Calculated properties

compound, functional, remark, minimum energy thermochemically required for the reaction at 0 K [eV]
the gas-phase ion-pair formation e⁻ + AsOI2 → AsOI⁺ + I⁻ + e⁻, B2GP-PLYP-D3(BJ)//ωB97X-D3(BJ), not checked against measurements, 6.86
gas-phase dissociative ionization e⁻ + WCl5(OiPr) → WCl4(OiPr)⁺ + Cl + 2 e⁻, ωB97M-V//ωB97X-D3(BJ), not checked against measurements, 10.14